DFT results

orthorhombic Ba<sub>3</sub>InAs<sub>3</sub> (barium indium arsenide) (Pnma, orthorhombic), (001)-oriented surface by r2SCAN+rVV10 => surface energy γ 0.52 J m⁻²